Calculated properties

r2SCAN meta-GGA run on monoclinic Ti2O2N (C2/m, #12) finished: polarised reflectance contrast ΔR at 555 nm = 35 points
r2SCAN meta-GGA run on CaTh4P5 (I4/m) finished: polarised reflectance contrast ΔR at 555 nm = 2 points
r2SCAN meta-GGA run on cubic ScZr6N8 (scandium zirconium nitride) (Fm-3m, #225) finished: polarised reflectance contrast ΔR at 555 nm = 0 points
r2SCAN meta-GGA run on trigonal Au2Al7N7 (gold aluminum nitride) (P3m1, #156) finished: polarised reflectance contrast ΔR at 555 nm = 17 points